MoTaW6 (No. 123) by EAM (force field) (remark: without LO-TO splitting) -> top optical phonon 246 cm-1
AuLaPb (No. 186), +2.25% shear strain between [1-100] and [0001] by MACE-MPA-0 (machine-learned potential) (remark: without LO-TO splitting) -> top optical phonon 122 cm-1
B4BiP2Sb (No. 156) by PET-OMAD-S (machine-learned potential) (remark: without LO-TO splitting) -> top optical phonon 761 cm-1
Mo4Nb3Ru2 (No. 164) by MACE-MPA-0 (machine-learned potential) (remark: without LO-TO splitting) -> top optical phonon 214 cm-1